Simulation summary

[r2SCAN meta-GGA] TaNb2Cu2Al7 intermetallic [Cm]: volume = 15.3 Å³/atom